Simulation summary

## InGaP₂ (100) [zincblende (110)]/BaHfN₂ (001)
r2SCAN+rVV10 with HSE06 band edges results
band offset VBM(InGaP₂) − VBM(BaHfN₂): -0.817 eV
band offset CBM(InGaP₂) − CBM(BaHfN₂): -1.18 eV

## MnTe (101̄2)/AlGaN₂ (010) [wurtzite (10-10)]
r2SCAN+rVV10 with HSE06 band edges results
band offset VBM(MnTe) − VBM(AlGaN₂): 2.37 eV
band offset CBM(MnTe) − CBM(AlGaN₂): -0.958 eV

## InAs (110)/ferroelectric orthorhombic ZrO₂ (110)
r2SCAN+rVV10 with HSE06 band edges results
band offset VBM(InAs) − VBM(ZrO₂): 3.03 eV
band offset CBM(InAs) − CBM(ZrO₂): -2.18 eV

## PtGa2 on GaSb(001)
r2SCAN with HSE06 band edges results
remark: this method failed a lab check: a barrier's change between two contacts on one III–V crystal; this method failed a lab check: a barrier's change between two nitrides or other such compounds on Si or Ge
electron Schottky barrier: 0.360 eV
hole Schottky barrier: 0.178 eV